DFT results

HSE06 predicts that the (1 0 0) surface plane of RbK2OsO4 in I-4m2 (6.3 Å slab) has an electron affinity of 2.41 eV. HSE06 gives the (001) surface of ZrTiO4 in C2/m (7.2 Å film) an electron affinity of 2.73 eV. HSE06 gives the (0 0 1) surface plane of pyrite-type PbO2 (5.4 Å slab) an electron affinity of 6.79 eV. r2SCAN predicts that the (0 0 1) surface plane of Pb5Se4Te in I4/mmm (15.4 Å slab) has an electron affinity of 3.78 eV. HISS predicts that the (010) surface of PbSnS2 in C2/m (6.2 Å film) has an electron affinity of 3.57 eV. LDA predicts that the (0 1 0) surface plane of Cd3S2Se in Fdd2 (18.8 Å slab) has an electron affinity of 4.92 eV. vdW-DF3-opt2 gives the (0 1 0) surface plane of HgZn2Te3 in Imm2 (6.6 Å slab) an electron affinity of 4.02 eV. LDA predicts that the (010) surface of In2Ga3P4As in Cm (4.0 Å film) has an electron affinity of 3.85 eV. PBEsol gives the (1 0 0) surface plane of Mg2HgZn2Se5 in I-4m2 (8.3 Å slab) an electron affinity of 4.17 eV. HSE06 gives the (1 1 1) surface plane of Cs2PoI6 in Fm-3m (20.3 Å slab) an electron affinity of 3.89 eV. r2SCAN predicts that the (010) surface of BaAg2Te2 in Pnma (4.6 Å film) has an electron affinity of 2.85 eV. HISS+SOC gives a (11-20) film of BaCdOS (about 8 Å thick (on the ordered crystal's own axes), with Sr for the outermost Ba) an electron affinity of 2.29 eV. PBEsol gives the (1 0 0) surface plane of CsRb4Br5 in Immm (9.8 Å slab) an electron affinity of 1.63 eV. optPBE-vdW gives the (1 0 0) surface plane of Sr2HfS4 in Pbam (10.9 Å slab) an electron affinity of 4.05 eV. HISS predicts that the (010) surface of Ba3SiI2 in Fddd (6.9 Å film) has an electron affinity of 1.82 eV. PBEsol gives the (1 0 0) surface plane of Pb2FeTaO6 in I4/m (5.6 Å slab) (remark: not the ground state) an electron affinity of 3.30 eV. LDA predicts that the (110) surface of SnSi2Ge3 in C2/m (7.9 Å film, hydrogen-capped) has an electron affinity of 3.39 eV. r2SCAN+D3(BJ) predicts that the (0 1 0) surface plane of InAl2N3 in Cc (14.6 Å slab) has an electron affinity of 3.50 eV. PBEsol gives the (0 1 0) surface plane of Cu2SiSeTe2 in Cmc21 (3.5 Å slab) an electron affinity of 3.80 eV. HSE06 predicts that the (1 1 0) surface plane of RbPS3 in Immm (16.1 Å slab) has an electron affinity of 2.84 eV. HSE06+D3 gives a two-dimensional (2D) nanosheet of AsSeCl in C2/m (thickness of 2 layers) an electron affinity of 4.69 eV. HISS gives the (0 1 0) surface plane of RbSnCl3 in Amm2 (19.0 Å slab) (remark: doubtful: the cells may differ in a second way, such as a distortion that only some of them made, so their differences needn't come from the stated change) an electron affinity of 2.80 eV. HSE06+D3 predicts that a two-dimensional (2D) nanosheet of MgPSe3 in R-3 (thickness of 3 layers) has an electron affinity of 3.54 eV. r2SCAN gives the (0 1 0) surface plane of Al2MnWO8 in Cmmm (9.7 Å slab) an electron affinity of 6.29 eV.